| formula | symmetry | system | functional | result |
|---|---|---|---|---|
| (001)-oriented cubic CsO<sub>4</sub>Cl surface | - | 4.0 Å film | DFT-PBE | E<sub>vac</sub> − E<sub>CBM</sub> 1.51 eV |
| MgGeO<sub>2</sub> | #11 | - | DFT-PBE | atomic volume 14.1 Å^3/atom |